First-principles data

Ca2Al3Si4 in P21, neutral Al-on-Ca antisite (18-fold site), 36-atom cell, from the pure elements by SevenNet-l3i5 (machine-learned potential) → E_form 1.72 eV
BaSr2Mn2Si4O14 in C2, neutral Mn vacancy (10-fold site), 46-atom cell, from the pure elements by mBEEF (remark: doubtful: it includes the strain energy of another functional's geometry) → E_form 6.33 eV